Simulation summary

formula  case  theory  remark  result
(101) surface of α-cristobalite SiO<sub>2</sub> with 4.9 Q³ silanols per nm²  reaction O-H* + O-Zr(NMe2)3* → (O)2Zr(NMe2)2* + HNMe2 (later ligand exchange; following O-H* + Zr(NMe2)4 → O-Zr(NMe2)3* + HNMe2; the grafted Zr is bonded to one O and one OH of the surface), 1.63 nm² supercell  rev-vdW-DF2//r2SCAN+rVV10  r2SCAN+rVV10 missed its lab check on barriers; the starting surface has a lower form  activation barrier 0.00 eV; reverse barrier (from the adsorbed products) 1.05 eV; overall barrier (largest rise from any state to a later one, desorption included) 0.87 eV
H/Si(100)-(2×1) with one H at each end of every dimer  reaction Si-H* + AlMe2Cl → Si-Me* + AlHMeCl (ligand's swap with surface hydrogen), 1.18 nm² supercell  RPBE//r2SCAN+rVV10  not checked against measurements  activation barrier (from the adsorbed state) 1.26 eV; transition-state energy (relative to the separated reactants) 1.46 eV; reverse barrier (from the adsorbed products) 0.87 eV; overall barrier (largest rise from any state to a later one, desorption included) 1.46 eV
otherwise H-passivated Ge(001)-2×1 surface  reaction SnH3* + H* → SnH2* + H2(g) (elimination from an adsorbed fragment; the group's H leaves with the other site's H) at neighbouring atoms of two dimers in one row (Ge-SnH3 and Ge-H), 2.56 nm² surface cell  RPBE//r2SCAN+rVV10  not checked against measurements  activation barrier 1.59 eV; reverse barrier (from the adsorbed products) 1.29 eV
β-Si<sub>3</sub>N<sub>4</sub>(0001) functionalized with 6.0 NH<sub>2</sub> and 6.0 NH per square nanometer  reaction N-H* + Si2H6 → N-SiH2(SiH3)* + H2 (first ligand exchange), 1.50 nm² supercell  HSE06-D3(BJ)//r2SCAN+rVV10  r2SCAN+rVV10 missed its lab check on barriers  activation barrier (from the adsorbed state) 1.41 eV; transition-state energy (relative to the separated reactants) 0.97 eV; reverse barrier (from the adsorbed products) 1.74 eV; overall barrier (largest rise from any state to a later one, desorption included) 1.41 eV